Calculated properties

Calculations on CS2 (Cmce) (at 0.5 GPa) with DFT-LDA (remark: doubtful: it relaxed to a cell whose proportions differ from the given one's by over 8%) yield an effective mass of electrons of 0.55 m₀. Calculations on In2GeS5 (#1) with HSE06 hybrid DFT yield an effective mass of electrons of 0.31 m₀. Calculations on H2ZnF4 (#12) with rev-vdW-DF2 yield an effective mass of electrons of 0.52 m₀. With WC, we obtain for perovskite potassium tantalate an effective mass of electrons of 0.39 m₀. As measured, KTaO3 (Pm-3m) has an electron mass of 0.8 m_e (perovskite, density-of-states, Seebeck coefficient). With rVV10, we obtain for CS14 (R-3m) (at 3 GPa) (remark: doubtful) an effective mass of electrons of 0.46 m₀. With GFN1-xTB (tight binding), we obtain for W3S2Se4 (P3m1) (+1.5% uniaxial strain along [11-20], other dimensions held) (remark: doubtful: it relaxed to a cell whose proportions differ from the given one's by over 8%) an effective mass of electrons of 0.55 m₀. Calculations on HgWO4 (mercury tungstate) (#88) with DFT (PBEsol) yield an effective mass of electrons of 0.52 m₀. With HSE06 hybrid DFT, we obtain for LiZn2AlSe4 (#82) (constrained to the LiCd2AlSe4 lattice) an effective mass of electrons of 0.18 m₀. Calculations on C6H9N3S2 (#4) (+2.4% isotropic strain within the (001) plane) with rVV10 yield an effective mass of electrons of 2.13 m₀. Calculations on Cs4TaNb3N8 (P-4) with TASK yield an effective mass of electrons of 0.42 m₀. With DFT (PBEsol), we obtain for BeCN2 (#122) (-0.75% isotropic strain within the (001) plane) an effective mass of electrons of 0.94 m₀. Calculations on BaSiV2O8 (#164) with r2SCAN meta-GGA (remark: doubtful) yield an effective mass of electrons of 2.93 m₀. Calculations on C2H8N6NiS2 (#14) (at 1 GPa) with DFT-LDA yield an effective mass of electrons of 2.35 m₀. Calculations on BaCdH4F8 (#22) with r2SCAN meta-GGA yield an effective mass of electrons of 0.62 m₀. Calculations on As4Te3S3 (#8) (-1.2% isotropic strain within the (001) plane) with HSE06+D3 (remark: doubtful) yield an effective mass of electrons of 0.27 m₀. Calculations on PbBi2Te2Se2 (#10) ([100] axis strained uniaxially by -1.5%) with r2SCAN+rVV10 yield an effective mass of electrons of 0.25 m₀. With DFT-LDA, we obtain for C8H14O6Se2 (#2) an effective mass of electrons of 1.79 m₀. Calculations on SbCl5 (antimony pentachloride) (#194) with r2SCAN+D3(BJ) yield an effective mass of electrons of 0.45 m₀. Calculations on AlGaS2Se (Cmc21) (+0.8% biaxial strain in the (010) plane) with r2SCAN+D3(BJ) yield an effective mass of electrons of 0.42 m₀. With DFT (PBEsol), we obtain for TaO2 (tantalum dioxide) (#88) (shear strain of +4.5% between the [110] and [001] directions) an effective mass of electrons of 2.21 m₀. With rev-vdW-DF2, we obtain for MnSeSN3Cl2 (#2) (remark: doubtful) an effective mass of electrons of 3.22 m₀. Calculations on CdAlF5 (Immm) with r2SCAN meta-GGA yield an effective mass of electrons of 0.57 m₀. Calculations on Rb3BiAs6Se12 (#147) with DFT (PBEsol) yield an effective mass of electrons of 0.29 m₀. Calculations on MgZn5S4Se2 (P3m1) (at 2 GPa) with r2SCAN+D4 yield an effective mass of electrons of 0.19 m₀. With vdW-DF3-opt2, we obtain for K2LiGaF6 (#225) (at 5 GPa) an effective mass of electrons of 0.71 m₀. With mBEEF, we obtain for ScZrTaO6 (#102) (shear strain of +0.75% between the [001] and [110] directions) an effective mass of electrons of 1.64 m₀. With r2SCAN+rVV10, we obtain for Lu2S3 (lutetium sulfide) (#166) (+1% isotropic strain within the (0001) plane) an effective mass of electrons of 0.62 m₀. Calculations on Ga4AlBN6 (R3) with HLE17 yield an effective mass of electrons of 0.27 m₀. Calculations on BaSrLaTaO6 (Cm) (-3% uniaxial strain along [001]) with HSE06 hybrid DFT yield an effective mass of electrons of 0.75 m₀. With r2SCAN meta-GGA, we obtain for LaTaO4 (I41/a) (at 20 GPa) an effective mass of electrons of 1.73 m₀. With r2SCAN meta-GGA, we obtain for BeAg2SiS4 (#5) (ordered, space group C2) an effective mass of electrons of 0.42 m₀. Calculations on PbS (lead sulfide) (#186) (-2% isotropic strain within the (0001) plane) with rev-vdW-DF2 yield an effective mass of electrons of 0.14 m₀. In the lab, unstrained PbS (Fm-3m) shows an electron mass of 0.1 m_e.